Calculated properties

Task: estimate the DFT (PBE) result for Bi replacing Sn (Bi_Sn) in PbSeSnTe (R3m) (1 out of 7) (remark: doubtful: the cells may differ in a second way, such as a distortion that only some of them made, so their differences needn't come from the stated change).
Answer: calculated max. energy gap near EF 0.299 eV

Q: What does hybrid DFT (HSE06) give for SeTeW (P-6m2)?
A: The calculated max. energy gap near EF is 0.832 eV and the calculated gap between the highest occupied and lowest unoccupied levels is 0.832 eV.